DFT results

Crystal; Symmetry; Case; Theory; Remark; Result
gaseous Sn(OH)2; -; name: dihydroxotin; ωB97M-V//ωB97X-D3(BJ); -; "change in cation energy upon geometry optimization from the neutral structure -0.39 eV; anion relaxation energy (E_relaxed − E_neutral geometry) -0.19 eV"
splitting of surface-bound SiH into hydrogen and silicon adatoms on the (110) face of molybdenum already carrying 7.1 SiCl per square nanometer; -; simulation cell of 1.12 nm² in the surface plane; harmonic transition-state theory on optB88-vdW//rev-vdW-DF2; "the same calculation in rev-vdW-DF2 missed its lab check on clean surfaces' barriers; the barrier may be far too high, as the top wasn't joined to the reactant; no saddle, as the path falls straight to the products"; "log10 k_fwd (s⁻¹) at 200 °C -5.9; log10 k_fwd (s⁻¹) at 300 °C -2.6; log10 k_fwd (s⁻¹) at 400 °C -0.2; log10 of the reverse rate coefficient in s⁻¹ per surface site at 300 °C, for unit coverages of the reacting species 3.6"
gaseous CF3SH; -; name: trifluoromethanethiol; r²SCAN-D4//ωB97X-D3(BJ); this method's mean absolute error is over its lab check's limit; vertical IP 10.73 eV
fluorinated silica glass (SiOF) at 7 at.% F (simulated as Si36F8O68); -; one H2 molecule, most favorable site in one cell, center to nearest glass atom 2.97 Å before insertion, shortest contact after insertion 2.82 Å for H–F, no thermal motion; r²SCAN+rVV10; the glass is a bond-switching model; "sum of the net Bader charges of the molecule's atoms 0.00 e; bond distance within the molecule 0.746 Å; Δr_max of the host atoms 0.03 Å; E_strain (glass) 0.00 eV"
amorphous InGaZnO4 quenched at 3 K/ps; -; "In atom (with a share of the trapped electrons; neighbours O at 2.27, 2.30, 2.35, 2.44 and 2.51 Å; H at 2.03 Å; nearest metal Ga at 2.73 Å; 1.74 Å from the defect) at an O vacancy holding one H (charge -1; as H on metal; the missing O was bonded to 2 In and 1 Ga; nearest metals Ga at 1.7 Å, In at 1.8 Å, In at 2.2 Å, Ga at 3.3 Å and Zn at 3.5 Å)"; r2SCAN; "not checked against measurements; a learned potential made the glass; it may ionize in a larger cell; metals trap two of the electrons, and in HSE06 such forms are almost never as stable as charge +1; without the cell's charged background, about 0.2 eV higher per unit of positive charge; with the core hole its sign may differ"; "initial-state In 1s core-level binding energy shift relative to the In average in the defect-free film 0.40 eV; initial-state indium 1s core-electron binding energy minus that of the same atom without the defect 0.27 eV"
nitrided GeO2 layer on (001)-oriented Ge; -; "Ge atom (bonded to 4 O at 1.75 to 1.76 Å; 4.2 Å into the amorphous GeO2 from the interface) in a stack"; PBEsol ΔSCF on HSE06 geometries; "atoms' shifts narrowly missed their lab check; one small model of the interface; a final state kept from drawing electrons into an empty level; includes this model's interface dipole"; "Ge 2p binding energy shift relative to the average inside the Ge layer 2.23 eV; Ge 2p binding-energy shift in the initial-state approximation, referenced to the mean line inside the germanium 0.42 eV; final-state screening component of the Ge 2p XPS shift from the mean line in the bulk-like region of the Ge 1.81 eV"
the reaction dmap* → CH3N(CH3)CHCH(CH3)O* + H* on Ni/Si-terminated NiSi(111); -; dmap: 1-dimethylamino-2-propoxide; r²SCAN+rVV10//rev-vdW-DF2; not checked against measurements; reaction energy with each species adsorbed separately -0.44 eV
reaction Ni(iPr-amd)* → Ni* + iPr-amd* on Si-terminated NiSi2(111); -; iPr-amd: N,N'-diisopropylacetamidinate; harmonic transition-state theory on RPBE//rev-vdW-DF2; "the surface itself rearranges; the barrier may be too low, as DFT didn't follow the whole path"; "log10 k_fwd (s⁻¹) at 200 °C -1.5; log10 k_fwd (s⁻¹) at 300 °C 1.1; log10 k_fwd (s⁻¹) at 400 °C 2.9; log10 of the reverse rate coefficient in s⁻¹ per surface site at 300 °C, for unit coverages of the reacting species 6.2"
Pb-doped monoclinic ZrO2 (P21/c) with Pb on 6.25% of cation sites and charge-compensating vacancies on 3.12% of O sites; -; zero stress, one Zr30Pb2O62 special quasirandom structure (SQS); HSE06; not checked against measurements; calculated band gap Eg (counting any defect levels) 3.97 eV
CH3N(C)CH(O)CHN(C)CH3 adsorbed on Co(0001); -; -; rev-vdW-DF2; -; "Bader charge on the adsorbate (net) -1.39 e; adsorption-induced work function change at a coverage of one adsorbate per 0.85 nm² -1.40 eV; largest harmonic frequency of the adsorbed species 3038 cm-1"
aluminum antimonide; #216; substitutional Fe on the Al site, μi = μi(pure element) for every species; HSE06; "a hybrid suits this metal reservoir poorly; not checked against measurements"; "defect formation energy at mid-gap 0.95 eV; energetically most favorable charge state, Fermi level halfway between VBM and CBM -1 e; defect formation energy at the valence band maximum (q = 0) 1.52 eV; defect formation energy at the valence band maximum (q = -1) 1.83 eV"
EtOH adsorbed on bare GaAs(110); -; molecularly adsorbed at 0.74 per nm²; rev-vdW-DF2//r²SCAN+rVV10; the same calculation in r2SCAN+rVV10 missed its lab check; adsorption energy E_ads (negative = exothermic) -0.90 eV